Computed values

| Compound | System | Functional | Remark | net per-cycle Al growth at 400 °C [atoms/nm²] | net per-cycle Ti growth at 400 °C [atoms/nm²] |
|---|---|---|---|---|---|
| thermal ALD of TiAl on Al-terminated γ-TiAl(110) using sequential pulses of TiF4, AlCl3 and H2 | doses: 10 Pa for 2 s then 100 Pa for 10 s then 100 Pa for 10 s, with 5 s purges | a mean-field microkinetic model on r2SCAN+rVV10//rev-vdW-DF2 (worse than guessing on published processes) | this model missed its lab check; saturation is unsure, as dense layers rebuild the surface; the slab's lower magnetic state isn't used; etching; that may be false, as this functional puts deposition too far uphill; the amount may depend on the film's assumed reach; the outcome rests on a by-product's vapour pressure, which is very unsure | -0.55 | -0.55 |